Calculated properties

1. wurtzite-derived Mg2PN3(100) slab: DFT-r2SCAN E_ad (intact CH4, r2SCAN) -0.16 eV